- Ag3Pd2Y2 [C2/m, no. 12]: r²SCAN 450 nm reflectance 48 %, 550 nm reflectance 46 %, 633 nm reflectance 53 %, 650 nm reflectance 54 %